Computed values

Ti3Ni5 (space group P4/mmm) by WC (remark: doubtful: it includes the strain energy of another functional's geometry) → formation energy from the elements -0.4 eV per atom
FrY2F7 (space group No. 65), neutral Y vacancy, 30-atom cell, from the pure elements by r²SCAN → E_f 20.4 eV
HfSnTe4 (space group No. 36), Sb replacing Te (site 4 of 4), 1 in 24 by r²SCAN+D3(BJ) → ΔE_sub 0.9 eV
LiCdTi2Al2Ga2 (space group No. 42) by MACE-MPA-0 (machine-learned potential) → Hill shear modulus 58.35 GPa, E_VRH 144.2 GPa, maximum zone-centre phonon frequency ω_max of the modelled cell 405.2 cm-1, mixing energy relative to CdTiAlGa and LiTiAlGa in the Pmm2 structure 8.369 meV per atom, Poisson's ratio (Hill) 0.236, v_L (polycrystal) 5.659 km/s